* Tl2Se (space group P-3m1), on the lattice of In2Se: PBEsol second-order elastic constant C33 64.55 GPa, second-order elastic constant C44 33.68 GPa, Poisson's ratio (Voigt–Reuss–Hill average) 0.353, vL (polycrystal) 2.482 km/s, transverse sound velocity vt of the polycrystalline aggregate 1.183 km/s, Debye temperature ΘD from the average sound velocity 133.3 K
* Pt (space group Im-3m): MACE-MPA-0 (machine-learned potential) (remark: doubtful: the cell is unstable against strain in DFT) second-order elastic constant C11 215.1 GPa, second-order elastic constant C12 296.7 GPa, second-order elastic constant C44 115.4 GPa